Within PBE+U, orthorhombic BaPr$_3$Ni$_2$O$_8$ in Amm2, #38 is found to have a length of lattice vector a of 5.479 angstrom, a lattice parameter b of 5.441 angstrom and a c-axis length of 12.78 angstrom.
orthorhombic BaSnZr$_2$O$_6$ in Amm2, #38 was studied in BLYP, where its calculated E$_{gap}$ equals 3.3 eV.